DFT results

Ag₈ScZn₂, slab model of the (110) surface, about 8 Å thick (on the ordered crystal's own axes), with Cd for the outermost Ag
functional: rev-vdW-DF2
work function: 4.4 eV

Al₄PtRu₃(112̄0) slab (space group R3̄m), 8.4 Å film
functional: HSE
work function: 4.7 eV